{"compound": "monoclinic hafnium oxide", "space_group": "P2₁/c", "system": "C interstitial (Cᵢ), net spin 0 μB at charge +4 and 1 μB at charge +3, in a metastable form at charge +3", "method": "r²SCAN + one-dimensional multiphonon theory with HSE06 coupling", "remark": "one charge is never the lowest (negative U); from an extrapolated curve; near or past the s-wave limit, so it only shows fast capture; such values missed their lab check badly, and real capture can be far faster", "direct multiphonon capture cross-section at 300 K (electron capture at charge +4) [cm²]": 6.5e-13}